First-principles data

trigonal HfPd2Te6 (space group #164), Pd-site Sn, 1 in 8
functional: PET-MAD-S 1.6 (machine-learned potential)
remark: doubtful: it includes the strain energy of another functional's geometry
substitution energy: 0.6 eV